Formula	Symmetry	Method	E_form [eV/atom]
monoclinic Cu2AgLi3P2S8	C2, monoclinic	PET-OMat-S+D3(BJ) (machine-learned potential)	-0.68